First-principles data

r²SCAN predicts that the (10-11) surface of ScNbFe3Ni [R3m] has a γ_surf of 2.22 J/m2. GGA-PBEsol predicts that a (100)-oriented Zr7AgGa2 surface [P4/mmm] has a γ_surf of 1.78 J/m2. r²SCAN gives a (121)-oriented perovskite YScO3 surface a γ_surf of 1.35 J/m2. r²SCAN gives a (111)-oriented V5Si3 surface [I4/mcm] a γ_surf of 2.59 J/m2. r²SCAN predicts that a (11-26)-oriented Ti3Fe5Ge2 surface [R-3m] (spin-restricted) (remark: may be polar) has a γ_surf of 3.14 J/m2. r²SCAN predicts that a (110)-oriented Sc4HfSiO4(AsO4)4 surface [Imma] has a γ_surf of 1.06 J/m2. r²SCAN gives a (111)-oriented Cs6CaGe8 surface [Pa-3] a γ_surf of 0.17 J/m2. r²SCAN predicts that a (100)-oriented SO3 surface [I-42d] has a γ_surf of 0.01 J/m2. r²SCAN gives the (11-20) surface of Sc2SnO [P3121] a γ_surf of 1.22 J/m2. r²SCAN predicts that the (113) surface of ZrZn3Al4 [P4/mmm] has a γ_surf of 1.14 J/m2. r2SCAN+rVV10 predicts that a (100)-oriented rocksalt CaS surface [Fm-3m] has a γ_surf of 0.63 J/m2. r²SCAN gives the (105) surface of LiCuGa2S4 [I-42m] a γ_surf of 0.63 J/m2. r2SCAN+rVV10 predicts that a (0001)-oriented YInTe2 surface [P6_3/mmc] (remark: may be polar) has a γ_surf of 0.60 J/m2. r²SCAN predicts that a (112)-oriented CaIrO3-type MgSiO3 surface has a γ_surf of 0.80 J/m2. r²SCAN gives a (0001)-oriented Zr6O2N surface [P-31m] a γ_surf of 1.66 J/m2. r2SCAN+rVV10 gives the (211) surface of La2Pt2In [P4/mbm] a γ_surf of 1.16 J/m2.